Computed values

RPA+ on r²SCAN's orbitals gives migration of the Mg interstitial in zinc-blende GaSb (2+ charge state) an Em (3D) of 0.62 eV. DFT-r2SCAN predicts that migration of the N interstitial in corundum Al₂O₃ (#167) (3- charge state) has an Em (3D) of 2.48 eV. DFT-HSE06 gives migration of the H interstitial in ordered ferroelectric HfZrO₄ (#7) (1+ charge state) a migration barrier in the (0 1 0) plane of 0.84 eV. DFT-HSE06 predicts that migration of the Ag interstitial in hexagonal BN (neutral charge state, unpaired electrons: 1) (remark: this method missed its lab check) has a migration barrier in the (0 0 1) plane of 0.07 eV. DFT-HSE06 predicts that Fe migration by the interstitial mechanism in Si (diamond-cubic, charge +1, unpaired electrons: 3) (remark: The lowest form's or the saddle's largest moves, in the smaller cell and then in HSE06, add up to over 0.8 Å, so HSE06's value is less sure) has an Em (3D) of 0.62 eV. RPA+ on r²SCAN's orbitals gives migration of the K interstitial in zinc-blende GaP (1+ charge state) an Em (3D) of 1.23 eV. DFT-r2SCAN gives migration of the Be interstitial in garnet Y₃Al₅O₁₂ (#230) (2+ charge state) an Em (3D) of 1.00 eV. DFT-HSE06 gives migration of the Cl interstitial in zinc-blende ZnTe (#216) (1+ charge state) (remark: The final single points moved r2SCAN's barrier by -0.15 eV, so it depends on the k-points, or on which electronic state a run finds) an Em (3D) of 0.56 eV. DFT-r2SCAN predicts that Cu migration by the interstitial mechanism in WS2 (bulk 2H, charge +1) (remark: this method missed its lab check) has a migration barrier in the (0 0 1) plane of 0.47 eV. DFT-r2SCAN gives migration of the Sb interstitial in orthorhombic Si₂N₂O (#36) (1- charge state) a barrier to migration in the [0 0 1] direction of 0.80 eV. r²SCAN on a learned potential's paths predicts that Sr migration by the interstitial mechanism in Sr5NbN5 (Pbcm) (charge: 2, path: the easiest) has a migration barrier of 0.13 eV. CCSD(T) embedded in RPA+ gives Cr migration by the interstitial mechanism in AlN (wurtzite, charge 0) (remark: At the highest saddle the closed shell isn't the lowest electronic state; If the spin changes on the way, to 4 unpaired electrons, the barrier in r2SCAN could be as low as 1.31 eV; If the spin changes on the way, to 4 unpaired electrons, the barrier in HSE06 could be as low as 1.23 eV; If the spin changes on the way, to 2 unpaired electrons, the barrier in r2SCAN in the smaller cell could be as low as 1.58 eV; this method missed its lab check) a migration barrier in the (0 0 1) plane of 2.98 eV. CCSD(T) embedded in RPA+ predicts that migration of the Ti interstitial in zircon-type HfSiO₄ (2+ charge state, unpaired electrons: 2) (remark: this method missed its lab check) has a ΔEm ([0 0 1] direction) of 0.34 eV. DFT-HSE06 predicts that migration of the Li interstitial in 3C-SiC (1+ charge state) (remark: this method missed its lab check) has an Em (3D) of 2.01 eV. DFT-r2SCAN gives migration of the Mg interstitial in ordered crystalline InGaZnO₄ (#10) (2+ charge state) a barrier to migration in the [0 1 0] direction of 1.02 eV and a diffusion barrier in the (0 0 1) plane (upper limit) of 1.56 eV. RPA+ on HSE06's orbitals gives migration of the Fe interstitial in β-Si₃N₄ (1+ charge state, unpaired electrons: 3) (remark: this method missed its lab check) a ΔEm ([0 0 1] direction) of 0.54 eV.